Computed values

At the DD-PBE0 on HSE06 geometries level, O on a lattice site (O_{C}) in cubic diamond (carbon) (charge +1, spin 1/2, about C3v symmetry, nucleus: C with 4 C at 1.53 to 1.54 Å, 3.71 Å from the atom with the most spin, mean of 3 alike) shows an isotropic ¹³C hyperfine coupling constant of 11.0 MHz, an axial component b of the carbon-13 hyperfine tensor (A∥ = a + 2b) of 1.41 MHz and a N↑ − N↓ in the atom's Voronoi cell of 0.010 electrons.

According to scalar-relativistic r²SCAN, a free pair of neutral technetium and lutetium atoms (lowest electronic state found, spin-unrestricted) has a S² expectation value at an internuclear distance of 1.4 Å of 0.00, a S² expectation value at an internuclear distance of 1.5 Å of 0.00, a S² expectation value at an internuclear distance of 1.6 Å of 0.00, a S² expectation value at an internuclear distance of 1.8 Å of 2.01 and a S² expectation value at an internuclear distance of 2 Å of 2.15.

According to r²SCAN on HSE06 geometries, As on Si's site next to N on C's site in 4H-SiC [P63mc] (4H polytype, charge +1, spin 1/2, on the hexagonal site of C and the quasi-cubic site of Si, about Cs symmetry, nucleus: C with 3 Si at 1.88 to 1.91 Å and 1 As at 1.92 Å, 1.92 Å from the atom with the most spin, mean of 2 alike) (remark: in a test radical the isotropic part was over 25% off the all-electron value) has an isotropic ¹³C hyperfine coupling constant of 17.2 MHz and an axial component b of the carbon-13 hyperfine tensor (A∥ = a + 2b) of 5.11 MHz.

At the rev-vdW-DF2 level, PF₃/Rh(211) shows a shortest P-Rh distance (adsorbate P, surface Rh) of 2.15 angstrom and a d_F–P of the adsorbed species of 1.58 angstrom.

According to HSE06 ΔSCF on r²SCAN+rVV10 geometries, a surface O atom (bonded to Si, and to Hf of the adsorbate; 0.3 Å below the adsorbate-free surface's top heavy atom) beside the adsorbed product of the step O-Hf(NEtMe)3* + H2 → O-HfH(NEtMe)2* + HNEtMe (earlier: Hf(NEtMe)4 binds at O-H and loses NEtMe as HNEtMe) on low-cristobalite SiO₂ (101) facet terminated by single silanols at 4.9/nm² (coverage 0.61 per nm²) (remark: its lab check passed, but had no case like this; the product may have lower forms) has an O 1s binding energy (referenced to the vacuum level of the adsorbate-free surface, calibrated to one measured line) of 536.47 eV and a ΔBE(O 1s) vs. the substrate peak of -1.48 eV.

According to harmonic transition-state theory on r²SCAN+rVV10//rev-vdW-DF2, the reaction cyclo[CH2CH2CH2CH2CH2CH]* → cyclo[CH2CH2CH2CH2CHCH]* + H* on Ru(10-11) (remark: the same calculation in rev-vdW-DF2 missed its lab check on barriers) has a decadic logarithm of the forward rate coefficient in s⁻¹ at 200 °C of 11.1, a decadic logarithm of the forward rate coefficient in s⁻¹ at 300 °C of 11.5, a decadic logarithm of the forward rate coefficient in s⁻¹ at 400 °C of 11.8 and a log10 of the backward rate constant in site⁻¹ s⁻¹ at 300 °C and unit coverages of 4.9.

According to ωB97M-V/C-PCM//B3LYP-D4 with no outer waters and a literature proton hydration energy, the dissociation of aqueous [Sb(C₂O₄)(OH)(H₂O)] into H⁺ and [Sb(C₂O₄)(OH)₂]⁻ (ligand, in any protonation state: oxalate) (remark: the same calculation in ωB97M-V/SMD missed its lab check) has a negative base-10 logarithm of the acid dissociation constant at 25 °C of -1.3.

At the DD-RSH-CAM level, Ti incorporated on the W sublattice (Ti_{W}) in 2H-tungsten diselenide [P6₃/mmc] shows a nearest-neighbour Ti–Se distance, charge state 0 of 2.51 angstrom, a distance of the Ti atom from the lattice site, charge 0 of 0.01 angstrom, a nearest-neighbour Ti–Se distance, charge state -1 of 2.51 angstrom and a distance of the Ti atom from the lattice site, charge -1 of 0.01 angstrom.

According to r²SCAN, missing O atom near the interface of amorphous ZrO₂ with amorphous Al₂O₃ (5.2 Å into the amorphous Al2O3 from interface 2, at a site bonded to 3 Al) (remark: one site in one model; shallow levels aren't counted; a lower structure may be missing) has a stable charge state at the VBM of amorphous ZrO₂ of 2 e and an equilibrium charge state at EF = EC in a-ZrO₂ of 0.00 e.

According to DD-PBE0 on HSE06 geometries, a vacancy–N defect pair (V_{O}–N_{O}) in monoclinic zirconia [P2₁/c] (charge 0, spin 1/2, on the O site with 4 Zr at a mean 2.21 Å and the O site with 3 Zr at a mean 2.09 Å, about C1 symmetry, nucleus: Zr with 6 O at 2.08 to 2.28 Å and 1 N at 2.21 Å, 6.23 Å from the atom with the most spin) (remark: hardly checked against measurements for such a metal; the orbital term is left out, and may be large; the isotropic part lacks core polarization) has an anisotropic component (A∥ − A_iso)/2 of the ⁹¹Zr hyperfine tensor of -0.91 MHz.

At the PBE0-D3(BJ)//ωB97X-D3(BJ) level, the gas-phase dissociative electron attachment e⁻ + Mn(MeCp)(CO)3 → Mn(MeCp)(CO)2⁻ + CO (remark: not checked against measurements; the double hybrid and the other functionals disagree) shows a thermodynamic energy threshold E_thr at 0 K of 0.76 eV.

At the transition-state theory with Eckart tunneling on ωB97M-V//ωB97X-D3(BJ) level, the gas-phase reaction MoOCl4 + Si(NH2)(OSiH3)3 → MoO(NHSi(OSiH3)3)Cl3 + HCl (second reactant: a molecular model of an amino group on oxide; surface modeled: silicon oxynitride) (remark: not checked against measurements) shows a log₁₀[k∞(100 °C)/(cm³ molec⁻¹ s⁻¹)] of -19.8, a log₁₀[k∞(200 °C)/(cm³ molec⁻¹ s⁻¹)] of -19.2, a log₁₀[k∞(300 °C)/(cm³ molec⁻¹ s⁻¹)] of -18.9 and a log₁₀[k∞(400 °C)/(cm³ molec⁻¹ s⁻¹)] of -18.6.

At the PBE0-D3(BJ)//ωB97X-D3(BJ) level, the gas-phase dissociative ionization e⁻ + Mg(NH2)(NEtMe) → Mg(NH2) + NEtMe⁺ (rearranged) + 2 e⁻ (remark: not checked against measurements) shows a thermodynamic energy threshold E_thr at 0 K of 8.03 eV.

At the r²SCAN+rVV10 level, the etch step (*N)2(*NH)Si(OH) + HF(g) → (*N)(*NH)SiF(OH) + *NH (HF breaking the Si-N back bond (to *N)) on β-Si₃N₄(0001) with 6.0 × 10¹⁴ OH/cm² and 6.0 × 10¹⁴ NH/cm² (1.50 nm² cell) (remark: the surface is metastable, as it has a lower form; charges from the smooth valence density) shows a q_Bader summed over the atoms from the gas (adsorbed product state) of -0.40 e.

At the rev-vdW-DF2 level, Mo(CO) on Si-terminated tetragonal MoSi₂(112) shows a total net Bader charge summed over the adsorbate atoms of -0.02 e, a work-function difference between the surface with and without the adsorbate, one adsorbate per 1.24 nm² of 0.17 eV and an upper end of the adsorbate's harmonic vibrational spectrum of 1925 cm^-1.

At the rev-vdW-DF2 level, a single Ag dopant replacing a host atom 4.1 Å under the Cu(111) surface (remark: this method missed its lab check on pure metals) shows a substitution energy E_sub (Ag on the Cu site, elemental solid reference states) of 0.44 eV.

At the r²SCAN + T-matrix level, W incorporated on the B sublattice (W_{B}) in cubic boron arsenide (charge -1, W relaxed off the site, like an interstitial beside a vacancy) (remark: not checked against measurements; rough, as its electronic state depends on the k-points) shows a resonance frequency for phonon scattering of 2.2 THz.

According to r²SCAN+rVV10, the removal of one surface atom as ZnBr2(g) on initially bare wurtzite ZnO(10-10), after adsorbing 8.9 HBr per nm² (1.34 nm² cell) (remark: not checked against measurements; a rebuilt layer, which a real surface needn't reach; an upper bound) has a ΔE_removal at the most favorable site found, with any ligands drawn from the surface of 2.34 eV.

At the ωB97X-D3(BJ) level, gaseous CrO2Cl2⁺ (doublet, rearranged, cation of: dichlorodioxochromium) shows a charge on the Cr atom from Hirshfeld population analysis (HPA) of 0.83 e, a least positive Hirshfeld charge at a single O center of -0.14 e, a most positive oxygen Hirshfeld atomic charge of -0.11 e, a least positive Hirshfeld charge at a single Cl center of 0.05 e, a most positive chlorine Hirshfeld atomic charge of 0.36 e and a net Hirshfeld spin population at the Cr site of 1.18.

At the HSE06 level, a vacancy–vacancy defect pair (V_{O}–V_{O}) in ordered Hf₀.₅Zr₀.₅O₂ [Pc] (polar orthorhombic phase, Hf and Zr in alternate (001) planes, charge -1, spin 1/2, on the O site with 2 Hf and 2 Zr at a mean 2.19 Å and the O site with 2 Hf and 2 Zr at a mean 2.19 Å, about C1 symmetry) (remark: this charge is never the stable one) shows a total hafnium spin population of 0.23 electrons, a total oxygen spin population of 0.26 electrons and a total zirconium spin population of 0.51 electrons.

At the ωB97X-D3(BJ) level, the gas-phase formation of Al(SiH₃)(CH₃)₂ and H₂ from AlH(CH₃)₂ and SiH₄ by silylation shows an activation entropy ΔS‡ at 298 K and 1 bar for the singlet pathway from isolated reactants of -140.6 J/(mol K) and a zero-point energy of the singlet transition state relative to the separated reactants of 4.0 kJ/mol.

According to r²SCAN+rVV10, PCl3 adsorbed on hydroxylated monoclinic HfO2(-111), with 2.3 terminal OH and 2.3 bridging OH per nm² (coverage 0.76 per nm², intact) (remark: at best metastable, as a reacted form is lower in r2SCAN+rVV10) has a distortion energy of the surface on adsorption of 0.08 eV, an adsorbate distortion energy of 0.08 eV, an adsorbate-surface interaction energy relative to the deformed fragments of -1.07 eV, an Ec^nl contribution to E_ads of -0.42 eV, an adsorption-induced change in zero-point energy of 0.02 eV and a highest normal-mode wavenumber of the adsorbate in the harmonic approximation of 473 cm^-1.

According to r²SCAN+rVV10, AlEt3 adsorbed on TiN(111), with a full layer of NH in the places of the next N (coverage 1.08 per nm², intact) (remark: an idealized termination) has a distortion energy of the surface on adsorption of 0.82 eV, an adsorbate distortion energy of 0.84 eV, an adsorbate-surface interaction energy relative to the deformed fragments of -2.81 eV and an Ec^nl contribution to E_ads of -0.66 eV.

At the transition-state theory on rev-vdW-DF2//r²SCAN+rVV10 level, the reaction SiMe2(nOct)(NMe2) → SiMe2(nOct)* + NMe2* (SiMe2(nOct)(NMe2) = (dimethylamino)dimethyl(octyl)silane) on a-Al₂O₃ with a surface OH coverage of 7.2 per nm² (2.22 nm² cell, gas at 10 Pa) (remark: this method missed its lab check on sticking probabilities; a lower path may exist; crowded by its periodic images; one patch of a glass that a learned potential made; the slab has a lower form; with estimated vibrations) shows a log10 of the rate constant from the adsorbed state in s⁻¹ at 250 °C of -6.1.

At the ωB97M-V//r²SCAN+rVV10 level, the ligand transfer F* + SiHCl(CH3)2 → Cl* + SiHF(CH3)2, which hands Cl to a top Mg atom (originally bonded to 5 F) on MgF₂(110) (1.58 nm² cell) (remark: r2SCAN+rVV10 missed its lab check on barriers) shows a barrier height measured from the adsorbed state of 0.83 eV, a TS energy relative to separated reactants of -0.16 eV and a reverse activation barrier relative to the adsorbed products of 0.47 eV.

At the r²SCAN-D4//ωB97X-D3(BJ) level, the reaction Mg(OAc)₂(g) → Mg(OAc)(g) + OAc(g) (remark: not checked against measurements) shows a dissociation energy at 0 K of 5.17 eV.

According to RPBE//rev-vdW-DF2, AlHf₂ [I4/mcm] (remark: not checked against measurements) has a harmonic formation free energy at 200 °C of -0.257 eV/atom, a harmonic formation free energy at 300 °C of -0.254 eV/atom and a harmonic formation free energy at 400 °C of -0.251 eV/atom.

At the ωB97M-V/C-PCM//B3LYP-D4 with no outer waters and a literature proton hydration energy level, the aqueous deprotonation with ligand loss [Ga(C₆H₆O₇)(H₂O)₄]⁺ → [Ga(C₆H₅O₇)(H₂O)₃] + H₂O + H⁺ (ligand, in any protonation state: citrate) (remark: the same calculation in ωB97M-V/SMD missed its lab check) shows a negative base-10 logarithm of the acid dissociation constant at 25 °C of -3.4.

At the ωB97M-V//ωB97X-D3(BJ) level, gaseous Ru(C2Me2)(CO)4 (name: (2-butyne)tetracarbonylruthenium) (remark: not checked against measurements) shows a vertical ionization energy of 7.98 eV, a first adiabatic ionization energy of 6.99 eV, an adiabatic electron affinity (anion is a weakly bound complex of fragments) of 0.71 eV and a VDE of the anion (dissociated into weakly bound fragments) of 2.35 eV.

At the ωB97X-D3(BJ) level, gaseous MoH2F3⁻ (triplet, anion of: trifluorodihydridomolybdenum) shows a charge on the Mo atom from Hirshfeld population analysis (HPA) of 0.49 e, a least positive Hirshfeld charge at a single H center of -0.22 e, a most positive hydrogen Hirshfeld atomic charge of -0.15 e, a least positive Hirshfeld charge at a single F center of -0.39 e, a most positive fluorine Hirshfeld atomic charge of -0.36 e and a net Hirshfeld spin population at the Mo site of 1.76.

At the transition-state theory on r²SCAN+rVV10 level, the reaction PhNMe2 → C8H10N* + H* (by C-H scission; PhNMe2 = N,N-dimethylaniline) on bare (110) face of tungsten (1.13 nm² cell, gas at 10 Pa) (remark: this method missed its lab check on sticking probabilities) shows an Arrhenius activation energy referenced to the adsorbed state at 250 °C of 0.69 eV, a lg(A/s⁻¹) for the forward reaction of the adsorbed reactant, T = 250 °C of 13.0, a log10 of the rate constant from the adsorbed state in s⁻¹ at 250 °C of 6.4, a common logarithm of the rate coefficient for the reverse process (per second) at 250 °C of -2.4 and a log10 of the reaction probability per surface collision at 250 °C of 0.0.

At the r²SCAN ΔSCF on r²SCAN+rVV10 geometries level, a C atom (bonded to H, N and C; one of 2 alike) of intact adsorbed pyridine on Ir(111), with a quarter layer of O in fcc hollows (2×2) (coverage 0.98 per nm²) (remark: not checked against measurements; at best metastable, as a reacted form is lower) shows a core-level C 1s binding-energy shift (relative to C bonded to H, N and C in gaseous pyridine, after adding the adsorbate-free surface's work function) of -0.71 eV, an initial-state part of the C 1s shift (relative to C bonded to H, N and C in gaseous pyridine, after adding the adsorbate-free surface's work function) of 1.89 eV and a final-state (screening) part of the C 1s shift (relative to C bonded to H, N and C in gaseous pyridine, after adding the adsorbate-free surface's work function) of -2.60 eV.